When Al₅Ru₂Mn (space group I4/mmm) is calculated with DFT (PBEsol), the mass per unit volume is 6.073 g/cm3, the average nearest-neighbour interatomic distance is 2.544 Å, the a-axis length is 4.348 Å, the unit cell dimension c is 22.67 Å, the average distance between Mn and its 8 nearest neighbours is 2.566 Å and the average distance between Ru and its 8 nearest neighbours is 2.563 Å.

When Al₄GaInSb₄As₂ (space group Cm) is calculated with HSE06 hybrid DFT, the mass per unit volume is 4.600 g/cm3, the average nearest-neighbour interatomic distance is 2.572 Å, the a-axis length is 22.30 Å, the lattice parameter b is 4.287 Å, the unit cell dimension c is 7.441 Å and the cell angle beta (conventional cell) is 109.4 deg.

When Ni₃CoLa₄O₁₀ (space group P1̄) is calculated with HSE06 hybrid DFT, the mass per unit volume is 6.867 g/cm3, the average nearest-neighbour interatomic distance is 1.994 Å, the a-axis length is 5.544 Å, the lattice parameter b is 5.545 Å, the unit cell dimension c is 7.514 Å and the average distance between Ni and its 4 nearest neighbours is 1.976 Å.

We ran r2SCAN meta-GGA on Pt₂CoW (space group Cmcm) and found that its mass per unit volume is 18.37 g/cm3, its average nearest-neighbour interatomic distance is 2.676 Å, its a-axis length is 5.392 Å, its lattice parameter b is 9.660 Å, its unit cell dimension c is 4.394 Å and its average distance between Co and its 12 nearest neighbours is 2.715 Å.

When Al₂Ga₃InTe₆ (space group Cm) is calculated with HSE06+D3, the mass per unit volume is 4.949 g/cm3, the average nearest-neighbour interatomic distance is 2.592 Å, the a-axis length is 17.97 Å, the lattice parameter b is 4.122 Å, the unit cell dimension c is 10.71 Å and the cell angle beta (conventional cell) is 104.7 deg.

When Mo₂CrWZr₂ (space group C2/m) is calculated with r2SCAN meta-GGA, the mass per unit volume is 9.638 g/cm3, the average nearest-neighbour interatomic distance is 2.771 Å, the a-axis length is 9.039 Å, the lattice parameter b is 5.328 Å, the unit cell dimension c is 5.260 Å and the cell angle beta (conventional cell) is 123.9 deg.

We ran DFT (PBEsol) on Al₆Pt₂FeMn₃ (space group I4mm) and found that its mass per unit volume is 8.406 g/cm3, its average nearest-neighbour interatomic distance is 2.510 Å, its a-axis length is 4.193 Å, its unit cell dimension c is 17.37 Å, its average distance between Fe and its 14 nearest neighbours is 2.678 Å and its average distance between Mn and its 14 nearest neighbours is 2.690 Å.

When W₉NbTa₂ (space group Immm) is calculated with r2SCAN meta-GGA, the mass per unit volume is 17.90 g/cm3, the average nearest-neighbour interatomic distance is 2.764 Å, the a-axis length is 4.520 Å, the lattice parameter b is 6.391 Å, the unit cell dimension c is 13.55 Å and the average distance between Ta and its 8 nearest neighbours is 2.768 Å.

We ran r2SCAN meta-GGA on Hf2ZrRu3Co3Al3 (space group Imm2) and found that its mass per unit volume is 9.725 g/cm3, its average nearest-neighbour interatomic distance is 2.643 Å, its a-axis length is 4.330 Å, its lattice parameter b is 13.00 Å, its unit cell dimension c is 6.124 Å and its average distance between Hf and its 8 nearest neighbours is 2.649 Å.

When AuAgO₃ (space group Cc) is calculated with HSE06 hybrid DFT, the mass per unit volume is 9.014 g/cm3, the average nearest-neighbour interatomic distance is 1.961 Å, the a-axis length is 3.866 Å, the lattice parameter b is 12.83 Å, the unit cell dimension c is 5.528 Å and the cell angle beta (conventional cell) is 108.6 deg.

When SnGa₂Cr₁₂ (space group I4/m) is calculated with r2SCAN meta-GGA, the mass per unit volume is 8.007 g/cm3, the average nearest-neighbour interatomic distance is 2.457 Å, the a-axis length is 6.467 Å, the unit cell dimension c is 8.748 Å, the average distance between Sn and its 14 nearest neighbours is 2.733 Å and the average distance between Ga and its 14 nearest neighbours is 2.687 Å.

We ran DFT (PBEsol) on AuHgNi₁₀ (space group C2/m) and found that its mass per unit volume is 11.67 g/cm3, its average nearest-neighbour interatomic distance is 2.465 Å, its a-axis length is 7.225 Å, its lattice parameter b is 7.215 Å, its unit cell dimension c is 5.669 Å and its cell angle beta (conventional cell) is 108.6 deg.

We ran DFT (PBEsol) on CrMn2Ni5 (space group I4/mmm) (remark: doubtful) and found that its mass per unit volume is 8.674 g/cm3, its average nearest-neighbour interatomic distance is 2.469 Å, its a-axis length is 4.938 Å, its unit cell dimension c is 7.151 Å and its average distance between Mn and its 12 nearest neighbours is 2.489 Å.

When Ga₃AlCu₄Ir₄Zr₄ (space group P4̄3m) is calculated with r2SCAN meta-GGA, the mass per unit volume is 10.84 g/cm3, the average nearest-neighbour interatomic distance is 2.713 Å, the a-axis length is 6.289 Å, the average distance between Al and its 8 nearest neighbours is 2.707 Å and the average distance between Ga and its 8 nearest neighbours is 2.729 Å.

We ran r2SCAN meta-GGA on Ti6CuAlGa (space group P-6) and found that its mass per unit volume is 5.096 g/cm3, its average nearest-neighbour interatomic distance is 2.628 Å, its a-axis length is 7.350 Å, its unit cell dimension c is 3.116 Å, its average distance between Ga and its 9 nearest neighbours is 2.726 Å and its average distance between Al and its 9 nearest neighbours is 2.752 Å.

We ran DFT (PBEsol) on Ga₂Cd₂Au₇ (space group C2/m) and found that its mass per unit volume is 14.49 g/cm3, its average nearest-neighbour interatomic distance is 2.719 Å, its a-axis length is 9.958 Å, its lattice parameter b is 9.397 Å, its unit cell dimension c is 4.872 Å and its cell angle beta (conventional cell) is 118.8 deg.